Computed values

Task: estimate the DFT-HSE06 result for a boron–vacancy defect pair (B(Al)–Vac(N)) in w-AlN (spin state with total moment 1 μB for defect charge 0 and 0 μB for defect charge -1) (remark: a lower electronic state was found; such values missed their lab check).
Answer: E_rel (q = 0, from the q = -1 geometry) 1.84 eV and E_rel (q = -1, from the q = 0 geometry) 1.28 eV

Q: What does DD-r2SCAN give for a vacancy–hydrogen defect pair (Vac(O)–H(i)) in ordered Hf0.5Zr0.5O2 (Pc) (O position, neighbour shell 1 Hf + 2 Zr averaging 2.11 Å, spin moment 1 μB at q = -2, 0 μB at q = -3) (remark: such values missed their lab check)?
A: The E_rel (q = -2, from the q = -3 geometry) is 1.06 eV, the mean number of phonons emitted (Huang–Rhys factor) on relaxing in charge state -2 from the charge -3 geometry is 38, the accepting-mode phonon energy ħΩ for charge state -2, along the -2/-3 configuration coordinate is 22 meV, the E_rel (q = -3, from the q = -2 geometry) is 0.81 eV, the mean number of phonons emitted (Huang–Rhys factor) on relaxing in charge state -3 from the charge -2 geometry is 29 and the accepting-mode phonon energy ħΩ for charge state -3, along the -2/-3 configuration coordinate is 21 meV.

Task: estimate the DFT-HSE06 result for osmium replacing titanium in antiferrodistortive SrTiO3 (spin state with total moment 0 μB for defect charge +4 and 1 μB for defect charge +3) (remark: depends on the cell's size; may include a distortion of the host itself; such values missed their lab check).
Answer: E_rel (q = +4, from the q = +3 geometry) 0.76 eV, mean number of phonons emitted (Huang–Rhys factor) on relaxing in charge state +4 from the charge +3 geometry 15, accepting-mode phonon energy ħΩ for charge state +4, along the +4/+3 configuration coordinate 39 meV and accepting-mode phonon energy ħΩ for charge state +3, along the +4/+3 configuration coordinate 39 meV

Q: What does DD-r2SCAN give for O on N's site next to a vacancy of Ga in wurtzite GaN (P63mc) (net spin 1 μB at charge +1 and 2 μB at charge 0) (remark: the spin is unsure; may be a broken-symmetry spin state; such values missed their lab check)?
A: The E_rel (q = +1, from the q = 0 geometry) is 0.65 eV, the mean number of phonons emitted (Huang–Rhys factor) on relaxing in charge state +1 from the charge 0 geometry is 16, the accepting-mode phonon energy ħΩ for charge state +1, along the +1/0 configuration coordinate is 35 meV, the E_rel (q = 0, from the q = +1 geometry) is 0.55 eV, the mean number of phonons emitted (Huang–Rhys factor) on relaxing in charge state 0 from the charge +1 geometry is 13 and the accepting-mode phonon energy ħΩ for charge state 0, along the +1/0 configuration coordinate is 34 meV.

Task: estimate the HISS result for W on In's site next to interstitial O in InGaZnO4 (P2/m) (with its cations ordered, on the In site with 6 O neighbours at a mean 2.19 Å, net spin 1 μB at charge +2 and 0 μB at charge +1, in a metastable form at charge +1) (remark: one charge is never the lowest (negative U); such values missed their lab check).
Answer: E_rel (q = +2, from the q = +1 geometry) 1.56 eV, mean number of phonons emitted (Huang–Rhys factor) on relaxing in charge state +2 from the charge +1 geometry 69, accepting-mode phonon energy ħΩ for charge state +2, along the +2/+1 configuration coordinate 20 meV, E_rel (q = +1, from the q = +2 geometry) 1.55 eV, mean number of phonons emitted (Huang–Rhys factor) on relaxing in charge state +1 from the charge +2 geometry 59 and accepting-mode phonon energy ħΩ for charge state +1, along the +2/+1 configuration coordinate 24 meV

Task: estimate the DFT-r2SCAN result for Ta on Ga's site in zinc-blende GaAs (F-43m) (net spin 1 μB at charge +1 and 2 μB at charge 0) (remark: such values missed their lab check).
Answer: E_rel (q = +1, from the q = 0 geometry) 0.08 eV, mean number of phonons emitted (Huang–Rhys factor) on relaxing in charge state +1 from the charge 0 geometry 4.0, accepting-mode phonon energy ħΩ for charge state +1, along the +1/0 configuration coordinate 19 meV, E_rel (q = 0, from the q = +1 geometry) 0.08 eV, mean number of phonons emitted (Huang–Rhys factor) on relaxing in charge state 0 from the charge +1 geometry 3.9 and accepting-mode phonon energy ħΩ for charge state 0, along the +1/0 configuration coordinate 20 meV

Q: What does HISS give for an antimony–tellurium defect pair (Sb(Si)–Te(Si)) in diamond cubic Si (Fd-3m) (spin state with total moment 0 μB for defect charge +3 and 1 μB for defect charge +2) (remark: the pair isn't bound at some charges; such values missed their lab check)?
A: The E_rel (q = +3, from the q = +2 geometry) is 0.27 eV, the mean number of phonons emitted (Huang–Rhys factor) on relaxing in charge state +3 from the charge +2 geometry is 14, the accepting-mode phonon energy ħΩ for charge state +3, along the +3/+2 configuration coordinate is 18 meV, the E_rel (q = +2, from the q = +3 geometry) is 0.22 eV, the mean number of phonons emitted (Huang–Rhys factor) on relaxing in charge state +2 from the charge +3 geometry is 16 and the accepting-mode phonon energy ħΩ for charge state +2, along the +3/+2 configuration coordinate is 14 meV.

Q: What does HISS give for C on O's site next to La on Hf's site in monoclinic HfO2 (P21/c) (on the O site with 3 Hf neighbours at a mean 2.08 Å, net spin 1 μB at charge +2 and 2 μB at charge +1, in a metastable form at charge +2) (remark: it has rearranged away from the named sites; one charge is never the lowest (negative U); such values missed their lab check)?
A: The E_rel (q = +2, from the q = +1 geometry) is 1.47 eV, the mean number of phonons emitted (Huang–Rhys factor) on relaxing in charge state +2 from the charge +1 geometry is 39, the accepting-mode phonon energy ħΩ for charge state +2, along the +2/+1 configuration coordinate is 33 meV, the E_rel (q = +1, from the q = +2 geometry) is 1.59 eV, the mean number of phonons emitted (Huang–Rhys factor) on relaxing in charge state +1 from the charge +2 geometry is 43 and the accepting-mode phonon energy ħΩ for charge state +1, along the +2/+1 configuration coordinate is 33 meV.

Q: What does DFT-HSE06 give for selenium replacing oxygen in bixbyite In2O3 (spin state with total moment 0 μB for defect charge +6 and 1 μB for defect charge +5) (remark: it has rearranged away from the named sites; one charge is never the lowest (negative U); an unsure charge correction; from an extrapolated curve; such values missed their lab check)?
A: The E_rel (q = +5, from the q = +6 geometry) is 1.99 eV.

Task: estimate the DFT-HSE06 result for Au on Al's site in alpha-Al2O3 (R-3c) (net spin 0 μB at charge +2 and 1 μB at charge +1) (remark: such values missed their lab check).
Answer: E_rel (q = +2, from the q = +1 geometry) 1.31 eV, mean number of phonons emitted (Huang–Rhys factor) on relaxing in charge state +2 from the charge +1 geometry 19, accepting-mode phonon energy ħΩ for charge state +2, along the +2/+1 configuration coordinate 61 meV, E_rel (q = +1, from the q = +2 geometry) 1.44 eV, mean number of phonons emitted (Huang–Rhys factor) on relaxing in charge state +1 from the charge +2 geometry 22 and accepting-mode phonon energy ħΩ for charge state +1, along the +2/+1 configuration coordinate 58 meV

Q: What does HISS give for Sb on Zn's site in ZnTe (F-43m) (net spin 1 μB at charge 0 and 0 μB at charge -1) (remark: such values missed their lab check)?
A: The E_rel (q = 0, from the q = -1 geometry) is 0.82 eV and the E_rel (q = -1, from the q = 0 geometry) is 0.46 eV.

Task: estimate the DFT-r2SCAN result for palladium replacing zirconium in monoclinic ZrO2 (spin state with total moment 1 μB for defect charge -3 and 0 μB for defect charge -4) (remark: it has rearranged away from the named sites; a lower electronic state was found; such values missed their lab check).
Answer: E_rel (q = -3, from the q = -4 geometry) 1.74 eV and E_rel (q = -4, from the q = -3 geometry) 1.39 eV

Task: estimate the r2SCAN+rVV10 with HSE06 band edges result for carbon replacing indium in zinc-blende InP (remark: unreliable, as a larger cell changes the relaxation energy greatly; this method missed its lab check on levels).
Answer: E_rel (h⁺ capture at q = 0) 0.19 eV

Q: What does DFT-HSE06 give for W on Si's site in 3C-SiC (F-43m) (net spin 1 μB at charge +1 and 2 μB at charge 0) (remark: such values missed their lab check)?
A: The E_rel (q = +1, from the q = 0 geometry) is 0.31 eV, the mean number of phonons emitted (Huang–Rhys factor) on relaxing in charge state +1 from the charge 0 geometry is 3.7, the accepting-mode phonon energy ħΩ for charge state +1, along the +1/0 configuration coordinate is 77 meV, the E_rel (q = 0, from the q = +1 geometry) is 0.30 eV, the mean number of phonons emitted (Huang–Rhys factor) on relaxing in charge state 0 from the charge +1 geometry is 3.6 and the accepting-mode phonon energy ħΩ for charge state 0, along the +1/0 configuration coordinate is 75 meV.

Q: What does DD-r2SCAN give for an oxygen–oxygen defect pair (O(i)–O(i)) in β-Si3N4 (μ_tot(q = -2) = 0 μB, μ_tot(q = -3) = 1 μB, q = -2 in a metastable atomic configuration) (remark: a lower electronic state was found; one charge is never the lowest (negative U); the pair isn't bound at some charges; from an extrapolated curve; such values missed their lab check)?
A: The E_rel (q = -3, from the q = -2 geometry) is 4.25 eV and the mean number of phonons emitted (Huang–Rhys factor) on relaxing in charge state -3 from the charge -2 geometry is 99.

Task: estimate the HISS result for Au on Zn's site in zinc-blende ZnSe (F-43m) (net spin 2 μB at charge +1 and 1 μB at charge 0) (remark: from an extrapolated curve; such values missed their lab check).
Answer: E_rel (q = +1, from the q = 0 geometry) 0.23 eV and mean number of phonons emitted (Huang–Rhys factor) on relaxing in charge state +1 from the charge 0 geometry 25

Q: What does HISS give for Ag on Sn's site in rutile SnO2 (P42/mnm) (net spin 0 μB at charge +1 and 1 μB at charge 0) (remark: a lower electronic state was found; such values missed their lab check)?
A: The E_rel (q = +1, from the q = 0 geometry) is 0.94 eV, the mean number of phonons emitted (Huang–Rhys factor) on relaxing in charge state +1 from the charge 0 geometry is 17, the accepting-mode phonon energy ħΩ for charge state +1, along the +1/0 configuration coordinate is 50 meV, the E_rel (q = 0, from the q = +1 geometry) is 1.02 eV, the mean number of phonons emitted (Huang–Rhys factor) on relaxing in charge state 0 from the charge +1 geometry is 19 and the accepting-mode phonon energy ħΩ for charge state 0, along the +1/0 configuration coordinate is 47 meV.

Q: What does DFT-HSE06 give for bismuth replacing aluminum in AlSb (F-43m) (remark: unreliable, as a larger cell changes the relaxation energy greatly)?
A: The E_rel (e⁻ capture at q = +1) is 0.13 eV and the average phonon energy for electron capture in charge state +1 is 28 meV.

Task: estimate the DD-r2SCAN result for antisite boron on the nitrogen sublattice in cubic BN (spin state with total moment 0 μB for defect charge +2 and 1 μB for defect charge +1) (remark: a lower electronic state was found; the spin is unsure; such values missed their lab check).
Answer: E_rel (q = +2, from the q = +1 geometry) 0.81 eV, mean number of phonons emitted (Huang–Rhys factor) on relaxing in charge state +2 from the charge +1 geometry 9.2, accepting-mode phonon energy ħΩ for charge state +2, along the +2/+1 configuration coordinate 79 meV, E_rel (q = +1, from the q = +2 geometry) 1.02 eV, mean number of phonons emitted (Huang–Rhys factor) on relaxing in charge state +1 from the charge +2 geometry 8.8 and accepting-mode phonon energy ħΩ for charge state +1, along the +2/+1 configuration coordinate 110 meV

Task: estimate the DFT-HSE06 result for a sodium–vacancy defect pair (Na(Zn)–Vac(O)) in zincite (ZnO) (spin state with total moment 1 μB for defect charge 0 and 0 μB for defect charge -1) (remark: one charge is never the lowest (negative U); such values missed their lab check).
Answer: E_rel (q = 0, from the q = -1 geometry) 1.09 eV, mean number of phonons emitted (Huang–Rhys factor) on relaxing in charge state 0 from the charge -1 geometry 64, accepting-mode phonon energy ħΩ for charge state 0, along the 0/-1 configuration coordinate 14 meV, E_rel (q = -1, from the q = 0 geometry) 1.03 eV, mean number of phonons emitted (Huang–Rhys factor) on relaxing in charge state -1 from the charge 0 geometry 43 and accepting-mode phonon energy ħΩ for charge state -1, along the 0/-1 configuration coordinate 21 meV

Task: estimate the DFT-HSE06 result for magnesium replacing titanium in anatase TiO2 (spin state with total moment 1 μB for defect charge +1 and 0 μB for defect charge 0) (remark: the same atoms are lower as another defect; from an extrapolated curve; such values missed their lab check).
Answer: E_rel (q = +1, from the q = 0 geometry) 1.26 eV and mean number of phonons emitted (Huang–Rhys factor) on relaxing in charge state +1 from the charge 0 geometry 29

Task: estimate the DFT-HSE06 result for substitutional palladium in diamond (C) (spin state with total moment 0 μB for defect charge +2 and 1 μB for defect charge +1) (remark: such values missed their lab check).
Answer: E_rel (q = +2, from the q = +1 geometry) 0.26 eV, mean number of phonons emitted (Huang–Rhys factor) on relaxing in charge state +2 from the charge +1 geometry 7.3, accepting-mode phonon energy ħΩ for charge state +2, along the +2/+1 configuration coordinate 36 meV, E_rel (q = +1, from the q = +2 geometry) 0.27 eV, mean number of phonons emitted (Huang–Rhys factor) on relaxing in charge state +1 from the charge +2 geometry 7.4 and accepting-mode phonon energy ħΩ for charge state +1, along the +2/+1 configuration coordinate 36 meV

Q: What does DFT-r2SCAN give for Ti on Ga's site next to a vacancy of O in β-Ga2O3 (C2/m) (on the Ga site with 6 O neighbours at a mean 2.00 Å and the O site with 3 Ga neighbours at a mean 1.87 Å, net spin 0 μB at charge +1 and 1 μB at charge 0) (remark: the pair isn't bound at some charges; such values missed their lab check)?
A: The E_rel (q = +1, from the q = 0 geometry) is 1.04 eV, the mean number of phonons emitted (Huang–Rhys factor) on relaxing in charge state +1 from the charge 0 geometry is 26, the accepting-mode phonon energy ħΩ for charge state +1, along the +1/0 configuration coordinate is 34 meV and the accepting-mode phonon energy ħΩ for charge state 0, along the +1/0 configuration coordinate is 33 meV.

Q: What does DD-r2SCAN give for C on O's site next to interstitial Li in α-quartz SiO2 (P3221) (net spin 2 μB at charge +1 and 1 μB at charge 0, in a metastable form at charge 0) (remark: the pair isn't bound at some charges; such values missed their lab check)?
A: The E_rel (q = +1, from the q = 0 geometry) is 1.36 eV, the mean number of phonons emitted (Huang–Rhys factor) on relaxing in charge state +1 from the charge 0 geometry is 23, the accepting-mode phonon energy ħΩ for charge state +1, along the +1/0 configuration coordinate is 51 meV, the E_rel (q = 0, from the q = +1 geometry) is 1.41 eV, the mean number of phonons emitted (Huang–Rhys factor) on relaxing in charge state 0 from the charge +1 geometry is 22 and the accepting-mode phonon energy ħΩ for charge state 0, along the +1/0 configuration coordinate is 55 meV.

Q: What does DD-r2SCAN give for P on Ge's site next to P on Ge's site in diamond-cubic Ge (Fd-3m) (net spin 1 μB at charge +1 and 0 μB at charge 0) (remark: the pair isn't bound at some charges; such values missed their lab check)?
A: The E_rel (q = +1, from the q = 0 geometry) is 0.16 eV, the mean number of phonons emitted (Huang–Rhys factor) on relaxing in charge state +1 from the charge 0 geometry is 11, the accepting-mode phonon energy ħΩ for charge state +1, along the +1/0 configuration coordinate is 15 meV, the E_rel (q = 0, from the q = +1 geometry) is 0.15 eV, the mean number of phonons emitted (Huang–Rhys factor) on relaxing in charge state 0 from the charge +1 geometry is 9.9 and the accepting-mode phonon energy ħΩ for charge state 0, along the +1/0 configuration coordinate is 15 meV.

Task: estimate the HISS result for bismuth replacing yttrium in cubic Y2O3 (Ia-3) (Y sublattice position coordinated by 6 O atoms, mean separation 2.28 Å, total spin magnetization 1 μB (charge state +1), 0 μB (charge state 0)) (remark: one charge is never the lowest (negative U); such values missed their lab check).
Answer: E_rel (q = +1, from the q = 0 geometry) 1.10 eV, mean number of phonons emitted (Huang–Rhys factor) on relaxing in charge state +1 from the charge 0 geometry 19, accepting-mode phonon energy ħΩ for charge state +1, along the +1/0 configuration coordinate 55 meV, E_rel (q = 0, from the q = +1 geometry) 1.22 eV, mean number of phonons emitted (Huang–Rhys factor) on relaxing in charge state 0 from the charge +1 geometry 21 and accepting-mode phonon energy ħΩ for charge state 0, along the +1/0 configuration coordinate 54 meV

Q: What does DFT-HSE06 give for vanadium replacing silicon in Si2N2O (Cmc21) (spin state with total moment 2 μB for defect charge -1 and 3 μB for defect charge -2) (remark: such values missed their lab check)?
A: The E_rel (q = -1, from the q = -2 geometry) is 1.10 eV, the mean number of phonons emitted (Huang–Rhys factor) on relaxing in charge state -1 from the charge -2 geometry is 23, the accepting-mode phonon energy ħΩ for charge state -1, along the -1/-2 configuration coordinate is 40 meV, the E_rel (q = -2, from the q = -1 geometry) is 1.00 eV, the mean number of phonons emitted (Huang–Rhys factor) on relaxing in charge state -2 from the charge -1 geometry is 22 and the accepting-mode phonon energy ħΩ for charge state -2, along the -1/-2 configuration coordinate is 38 meV.